{"formula": "ordered MoSe1.75S0.25", "sg": "R3m, no. 160", "xc": "PBE+D3(BJ)", "energy of mixing from MoS2 and MoSe2 in the R3m structure [meV/atom]": 0.824}